First-principles data

cubic BN (F-43m) with C on 1.56% of the B sites (1.3×10²¹ cm⁻³), periodic array of neutral dopants, at the undoped r2SCAN lattice, site symmetry 3m, no spin-orbit coupling by TASK on r²SCAN geometries (remark: not checked against measurements) -> mean energy of the minority-spin C p level in the conduction band (above the valence band edge) 5.63 eV, bottom of the minority-spin C p level in the conduction band (above the valence band edge) 5.45 eV, top of the minority-spin C p level in the conduction band (above the valence band edge) 5.79 eV, filling of the minority-spin C p level in the conduction band 0.0 %, share on C of the minority-spin C p level in the conduction band 36 %